Simulation summary

amorphous mixed oxide of indium, gallium and zinc in the atomic proportions 2:1:3, O atom (bonded to 2 Ga and 2 Zn; 3.06 Å from the defect) at interstitial H (charge -1; as H on metal; nearest metals Ga at 1.6 Å, In at 1.9 Å, Zn at 2.7 Å, Zn at 3.0 Å and Ga at 3.2 Å) by DFT (r2SCAN) (remark: not checked against measurements; a learned potential made the glass; usually not the lowest form at this charge; without the cell's charged background, about 0.2 eV higher per unit of positive charge; with the core hole its sign may differ) => initial-state O 1s core-level binding energy shift relative to the O average in the defect-free film -0.58 eV, O 1s binding energy shift without final-state effects, relative to the same atom in the absence of the defect -0.06 eV
amorphous In-Ga-Zn oxide (In:Ga:Zn = 3:1:2), O atom (bonded to 2 In and 2 Zn; 3.25 Å from the defect) at an O vacancy (charge 0; the missing O was bonded to 3 In and 1 Ga; nearest metals In at 1.5 Å, Ga at 1.8 Å, In at 2.3 Å, In at 2.4 Å and Zn at 3.0 Å) by LAK on r²SCAN geometries (remark: such values missed their lab check; a learned potential made the glass; it may ionize in a larger cell) => C_Q(¹⁷O) 1.43 MHz
reaction Ti(N(CH3)2)2Cl2* → Ti(N(CH3)2)Cl2* + N(CH3)2* on Al-terminated γ-TiAl(110) precovered with 7.3 Cl per nm², 1.37 nm² cell by optB88-vdW//rev-vdW-DF2 (remark: the same calculation in rev-vdW-DF2 missed its lab check on clean surfaces' barriers; the layer has a lower arrangement that the search missed; the surface itself rearranges; counts from the reactant's rearranged layer; the top may be too high, as its layer is in a higher form than the reactant's; the search may have missed a lower arrangement of the layer; may include a further rebuilding of the surface; the layer is metastable; any barrier to entering the layer is left out) => ETS relative to the gas-phase reactant -0.13 eV
non-crystalline Ga-Zn oxide of metal composition Ga:Zn = 5:1, O atom (bonded to 3 Ga; 2.70 Å from the defect) at interstitial H (charge -1; as a hydroxyl; nearest metals Ga at 2.3 Å, Ga at 2.4 Å, Ga at 2.6 Å, Zn at 2.7 Å and Ga at 3.1 Å) by DFT (r2SCAN) (remark: not checked against measurements; a learned potential made the glass; metals trap two of the electrons; without the cell's charged background, about 0.2 eV higher per unit of positive charge; with the core hole its sign may differ) => initial-state O 1s core-level binding energy shift relative to the O average in the defect-free film 0.47 eV, O 1s binding energy shift without final-state effects, relative to the same atom in the absence of the defect -0.19 eV
reaction Rh(MeCp)(chd)* → Rh(MeCp)* + chd* on Rh(211) precovered with 7.9 O per nm², 1.78 nm² cell, chd: 1,3-cyclohexadiene by harmonic transition-state theory on r²SCAN+rVV10//rev-vdW-DF2 (remark: the same calculation in rev-vdW-DF2 missed its lab check on clean surfaces' barriers; the barrier may be too high, as the path starts above the reactants' lowest state; the surface itself rearranges; the layer rearranges into a higher form than its reference, and a lower one may exist; the slab's lower magnetic state isn't used; may be too fast, as any rise to the separated fragments isn't counted) => base-10 logarithm of the reaction probability per incident gas molecule at 300 °C, if not blocked by the layer 0.0
wurtzite GaN (P6_3mc), interstitial F atom neighboring Ga-site Ca (F_{i}–Ca_{Ga}), charge -1, spin 1/2, about C1 symmetry, nucleus: N with 3 Ga at 1.89 to 2.04 Å and 1 Ca at 2.40 Å, with the most spin by DD-PBE0 on HSE06 geometries => ¹⁴N isotropic hyperfine coupling constant 24.0 MHz, axial part b of the ¹⁴N hyperfine interaction (A∥ = a_iso + 2b) 36.4 MHz, ¹⁴N nuclear quadrupole coupling constant 4.13 MHz, Voronoi atomic spin population ρ 0.765 electrons
clean C54-TiSi2(001), Cl atom (bonded to P; one of 3 alike) of intact adsorbed PCl3, coverage 0.64 per nm² by RPBE ΔSCF on r²SCAN+rVV10 geometries (remark: not checked against measurements; the thin slab distorts; the surface is metastable, as it has a lower form; at best metastable, as a reacted form is lower) => BE(Cl 2p3/2) + Φ(adsorbate-free surface) − BE(Cl 2p3/2, Cl bonded to P in PCl3 gas) -3.41 eV
CH3/NbSi2(10-12) (Si-terminated, Si precoverage 13.7 nm⁻²), 1.53 nm² cell by optB88-vdW//rev-vdW-DF2 (remark: the same calculation in rev-vdW-DF2 missed its lab check on clean surfaces; the surface itself rearranges; the layer rearranges into a higher form than its reference, and a lower one may exist; the layer has a lower arrangement that the search missed) => adsorption energy, with more negative values meaning stronger binding -2.86 eV, coverage-induced change in adsorption energy from the clean surface (positive if weaker) -0.38 eV
SiO2 on Si(001), added C atom (bonded to 1 H at 1.12 Å and 3 Si at 1.92 to 1.95 Å; 4.1 Å into the Si from the interface) at C on Si's site with added H (charge -1; 3.8 Å into the Si from the interface) in a stack by hybrid DFT (HSE06) (remark: one small model of the interface) => carbon partial atomic charge (IAO scheme, ground state) -0.87 e
α-cristobalite SiO2(101) with 4.9 single silanols per nm², O atom (in C5H5MgO3; bonded to C and O; accepting an H bond from O; one of 2 alike) of the adsorbed product of the step O-Mg(C5H5)* + O3 → O-Mg(C5H5O3)* (earlier: MgCp2 binds at O-H and loses Cp as CpH), coverage 0.61 per nm² by r²SCAN on r²SCAN+rVV10 geometries (remark: the product may have lower forms; less sure, as electrons probably drifted into a level that the hole pulls down) => Bader atomic charge q(O) in the core-hole final state, hole charge counted -0.36 e, adsorbate's uptake of Bader electrons in response to core ionisation (overstates the charge transfer) 0.09
Si(100)-(2×1):H,NH2 with one of each on every dimer and all NH2 along the same edge of the row, Ru atom (in O2Ru; bonded to 2 O, and to 3 Si of the surface) of reacted RuO4 (split into ORu (on Si) and 3 × O (on Si)), coverage 0.85 per nm² by PBEsol ΔSCF on r²SCAN+rVV10 geometries (remark: its lab check passed, but had no case like this; its calibration, in a metal, may not carry over; other products may be lower; less sure, as electrons probably drifted into a level that the hole pulls down; less sure for a transition metal in a compound) => binding energy Eb of the ruthenium 3d5/2 level with respect to the vacuum level of the surface without adsorbates (calibrated to one measured line) 283.46 eV
sublimation Ti2(dmap)2(OiPr)6(s) → Ti2(dmap)2(OiPr)6(g), molecular crystal, space group P-1, 2 formula units per primitive cell, hypothetical packing copied from the Zr analogue, an ordered model of a disordered crystal by r²SCAN-D4//rev-vdW-DF2 (remark: the same calculation in rev-vdW-DF2 missed its lab check on differences between like compounds; the molecule's bonding changes as it leaves the crystal) => magnitude of the static lattice energy (vibrations neglected) 119.8 kJ/mol, molar enthalpy of sublimation at T = 298 K, taken as the electronic sublimation energy minus 2RT 114.9 kJ/mol, D4 dispersion correction to the static sublimation energy 108.5 kJ/mol